amorphous Ga-Zn oxide (Ga:Zn = 5:1), Ga atom (bonded to 4 O; 2.80 Å from the defect) at interstitial H (charge +1; as a hydroxyl; nearest metals Ga at 2.4 Å, Ga at 2.4 Å, Ga at 2.8 Å, Zn at 2.9 Å and Ga at 3.0 Å) / HSE06 on r2SCAN geometries (remark: such values missed their lab check; a learned potential made the glass) / ⁷¹Ga quadrupole coupling C_Q (eQV_zz/h): -18.6 MHz